According to revTPSS, a neutral Cu interstitial in Li16Nb2N8O (R-3) (27-atom cell, from the pure elements) (remark: doubtful: it includes the strain energy of another functional's geometry) has an E_form of 4.02 eV. According to rev-vdW-DF2, a neutral W-site vacancy (V_{W}) (next to 6 S) in W₂S₃Se (No. 156) (24-atom supercell, referenced to the pure elements) has an E_form of 6.15 eV. At the PBEsol level, a neutral Sn-site vacancy (V_{Sn}) in SnGeO₄ (No. 65) (24-atom supercell, referenced to the pure elements) (remark: doubtful) shows an E_form of 11.04 eV. According to r2SCAN, a neutral Cu-on-Al antisite (Cu_{Al}) (site 2 of 4) in CuAl₇ (No. 12) (Al-rich limit, 32-atom supercell) has an E_form of 0.06 eV. According to PBEsol, a neutral Pb vacancy (site 2 of 3) in PbSiC2 (P3m1) (36-atom cell, from the pure elements) has an E_form of 3.94 eV. At the r2SCAN level, a neutral H-site vacancy (V_{H}) (site 2 of 2) in LiH₂N (No. 5) (32-atom supercell, referenced to the pure elements) shows an E_form of 2.27 eV. According to PET-OMat-S (machine-learned potential), a neutral Pt-on-Pd antisite (site 1 of 3) in PdPtGe (P1) (27-atom cell, from the pure elements) has an E_form of 0.35 eV. At the PET-OMat-S (machine-learned potential) level, a neutral Fe vacancy in TaFe2 (Fd-3m) (24-atom cell, Fe-rich) shows an E_form of 2.04 eV.